First-principles data

Sr₂Ca₂P₂O (103) (No. 139), terminated by half a plane of Sr₂Ca over P, from the bulk band edges; r2SCAN; EA: 0.5 eV
Sr₃W₂O₉ (No. 15), O interstitial, in the growth that favours it most; r2SCAN with HSE06 band edges; formation energy in the +4 charge state with the Fermi level at the valence band maximum: -1.98 eV; formation energy in the +3 charge state with the Fermi level at the valence band maximum: -1.38 eV; formation energy in the +2 charge state with the Fermi level at the valence band maximum: -0.15 eV; formation energy in the +1 charge state with the Fermi level at the valence band maximum: 1.33 eV; formation energy in the 0 charge state with the Fermi level at the valence band maximum: 2.58 eV; formation energy in the -1 charge state with the Fermi level at the valence band maximum: 4.80 eV
BaCuTe₂O₇ (No. 40), neutral missing Te atom, site 4b at 0.25 0.43 0.24, Te-rich; r2SCAN; formation energy E_f: 5.7 eV
half-Heusler YPdSb (F-43m), Se on Sb's site; DD-RSH-CAM; (+/0) thermodynamic transition level above the valence band edge: 0.25 eV; (+/0) thermodynamic transition level below the conduction band edge: 0.03 eV
Y₆WO₁₂ (No. 148), C substituting for O, site 18f at 0.04 0.18 0.89; HSE06 (remark: further charges may be stable); (4+/3+) thermodynamic transition level above the valence band edge: 2.77 eV; (4+/3+) thermodynamic transition level below the conduction band edge: 1.76 eV; (3+/2-) thermodynamic transition level above the valence band edge: 2.84 eV; (3+/2-) thermodynamic transition level below the conduction band edge: 1.70 eV
SrAg (001) (No. 62), terminated by half a plane of SrAg over SrAg; r2SCAN; surface energy per unit area: 0.6 J/m^2
anatase titania (No. 141), O interstitial; HSE06 (remark: further charges may be stable); (3+/2+) thermodynamic transition level above the valence band edge: 1.05 eV; (3+/2+) thermodynamic transition level below the conduction band edge: 2.62 eV; (2+/0) thermodynamic transition level above the valence band edge: 1.31 eV; (2+/0) thermodynamic transition level below the conduction band edge: 2.35 eV; (0/2-) thermodynamic transition level above the valence band edge: 2.93 eV; (0/2-) thermodynamic transition level below the conduction band edge: 0.74 eV
C₄H₆MnO₆ (010) (No. 19), terminated by H over HO, O, H (out of C₂H), half a plane of H, 2 C (out of C₂H) and O; r2SCAN+U+rVV10; position of filled surface states above the valence band edge: 0.55 eV; scalar surface stress ½ Tr f (positive if tensile): -0.1 N/m
Bi2Se2S (R3m), S on Bi's site, site 3a at 0 0 0.2; r2SCAN+rVV10 with HSE06 band edges; ZPL position for hole capture by a center of charge 0: 0.74 eV; lattice relaxation energy for hole capture by the 0 charge state: 0.44 eV; avg. phonon energy (h⁺ capture at q = 0): 11 meV; lower bound to the Huang-Rhys S factor for hole capture at a centre in charge state 0: 41.3; crossing-point barrier for nonradiative multiphonon hole capture by the center in charge state 0: 0.05 eV
Zn₂GeAs₄ (101) (No. 62), terminated by Zn₂As over As, from the bulk band edges; r2SCAN; ionization potential: 4.6 eV
ferroelectric lithium tantalate (No. 161), W substituting for Li; HSE06; (0/-) thermodynamic transition level above the valence band edge: 4.41 eV; (0/-) thermodynamic transition level below the conduction band edge: 0.99 eV
BeO, Ti migration by the interstitial mechanism, wurtzite, charge +4; HSE06 (remark: In r2SCAN another form that isn't compact lies up to 0.1 eV below the one that the barrier counts from; this method missed its lab check); diffusion barrier in the (0 0 1) plane: 2.05 eV
Cu₃Mn₂F₁₂·12H₂O (101) (No. 2), terminated by 4 H over 2 F, from the bulk band edges; HSE06; EA: 3.6 eV
A-type dysprosium(III) oxide (0001), terminated by O over Dy, from the bulk band edges; HSE06 (remark: 4f levels left out); ionization potential: 7.2 eV
AgMg₂GaS₄ (No. 121), missing Ag atom; DD-RSH-CAM (remark: further charges may be stable); (+/-) thermodynamic transition level above the valence band edge: 0.87 eV; (+/-) thermodynamic transition level below the conduction band edge: 3.24 eV
CaCu₂P₂ (101) (No. 139), terminated by P over Cu; r2SCAN; scalar surface stress ½ Tr f (positive if tensile): 2.0 N/m
orthorhombic cesium lead tribromide (101) (No. 62), terminated by Br over Cs, from the bulk band edges; HSE06; EA: 2.9 eV
monoclinic zirconium oxide, interstitial Ta diffusion, 5+ charge state; HSE06 (remark: The lowest form's or the saddle's largest moves, in the smaller cell and then in HSE06, add up to over 0.8 Å, so HSE06's value is less sure); E_m along [1 0 1]: 2.10 eV
dicalcium nitride (0001) (No. 166), terminated by Ca over N; r2SCAN+rVV10; surface energy per unit area: 0.6 J/m^2
LaV₃O₉ (111) (No. 11), terminated by half a plane of O over half a plane of O, half a plane of O and O, from the bulk band edges; HSE06; ionization potential: 9.1 eV
Hf₂Mn₃Fe (No. 166), neutral missing Fe atom, Fe-rich; r2SCAN; formation energy E_f: 2.2 eV
SmCrGe₃ (101̄0) (No. 194), terminated by Ge over Sm; r2SCAN; mean E_surf: 1.03 J/m^2; average isotropic surface stress (positive = tensile): 3.1 N/m
chalcopyrite cadmium germanium phosphide, P-on-Cd antisite defect, in the growth that favours it most; r2SCAN with HSE06 band edges; formation energy in the -3 charge state with the Fermi level at the valence band maximum: 6.89 eV
SrAs2O4 (C2/m); r2SCAN+rVV10; computed bandgap: 4.0 eV